DFT results

Pd2Ni(001) surface (I4/mmm), 5.4 Å film / r²SCAN / density of electronic states g(E) within roughly 0.2 eV on either side of the Fermi level 1.052 states/eV per atom / spin polarization around the Fermi energy -67.41 % / max. atomic spin moment ms 1.089 μB